Task: estimate the optB88-vdW result for Sn5Si3Ge8 (Pm, No. 6).
Answer: theoretical HOMO-LUMO gap 0.000 eV

Q: What does HSE give for a Pd_Cu center in CaCu2SiS4 (I-42m, No. 121) (substituted fraction x = 1/8)?
A: The theoretical HOMO-LUMO gap is 1.386 eV, the total magnetic moment per cell is 1 μ_B and the highest spin moment of any atom is 0.571 μ_B.

Q: What does rVV10 give for Cs6Na2Pb7Sb (P1, No. 1) (dopants far apart)?
A: The theoretical HOMO-LUMO gap is 0.000 eV.

Task: estimate the vdW-DF result for Ni substituting for Cu in BaCu2O2 (I41/amd) (1 in 12).
Answer: theoretical HOMO-LUMO gap 0.095 eV

Task: estimate the LDA result for VP2O7 (P1).
Answer: theoretical HOMO-LUMO gap 1.092 eV

Task: estimate the OFR2 result for In2AlBSb4 (Pmm2).
Answer: theoretical HOMO-LUMO gap 0.000 eV

Task: estimate the PBEsol+D3(BJ) result for a Pb_In center (site 5 of 6) in In8P5As3 (Cm, No. 8) (substituted fraction x = 1/16).
Answer: theoretical HOMO-LUMO gap 0.000 eV

Task: estimate the HSE result for a neutral V_Ge center (site 6 of 8) in SnGe8Si3 (Pmm2, No. 25) (cell size N_atoms = 24).
Answer: theoretical HOMO-LUMO gap 0.000 eV

Task: estimate the HSE result for a neutral Ti_Nb center in SrTi2Nb2O6 (P4/mmm, No. 123) (cell size N_atoms = 44).
Answer: theoretical HOMO-LUMO gap 0.000 eV

Task: estimate the r2SCAN+D3(BJ) result for InGaAsSb (P-4m2, No. 115).
Answer: theoretical HOMO-LUMO gap 0.000 eV

Q: What does HSE give for a neutral V_S center in Ge2STe (Cc, No. 9) (cell size N_atoms = 32)?
A: The theoretical HOMO-LUMO gap is 0.000 eV.

Q: What does HSE give for a Ti_In center (site 1 of 4) in In4Ga2PAs5 (P1, No. 1) (substituted fraction x = 1/12)?
A: The theoretical HOMO-LUMO gap is 0.932 eV, the total magnetic moment per cell is 1 μ_B and the highest spin moment of any atom is 0.886 μ_B.

Q: What does LDA give for a Cd_Cu center (site 1 of 2) in copper selenophosphate (Pmn2_1, No. 31) (substituted fraction x = 1/12)?
A: The theoretical HOMO-LUMO gap is 0.000 eV.

Task: estimate the HISS result for a Se_Te center (site 2 of 2) in Cu2CdSnSTe3 (Cm, No. 8) (substituted fraction x = 1/12).
Answer: theoretical HOMO-LUMO gap 1.202 eV

Q: What does LDA give for a Te_Cl center in Rb2GeCl4Br2 (I4/mmm, No. 139) (substituted fraction x = 1/16)?
A: The theoretical HOMO-LUMO gap is 0.197 eV.

Q: What does GGA-PBEsol give for Ge5Si (P2/m, No. 10)?
A: The theoretical HOMO-LUMO gap is 0.163 eV.